DFT results

Formula; Case; Theory; Remark; Bader charge on the kicked Si atom before the kick [e]; avg. Bader charge (bonded Si neighbors, pre-kick) [e]
H-terminated Si(100)-(2×1) (one H per dimer atom); recoil ejection of SiH from the surface, SiH group with 3 Si–Si bonds to the solid and its Si at 1.39 Å below the outermost atom, launched as a whole along the outward normal, 1.18 nm² surface cell, T = 0 K; r2SCAN meta-GGA; Bader's method divides the host's own bonds unreliably; 0.60; 0.22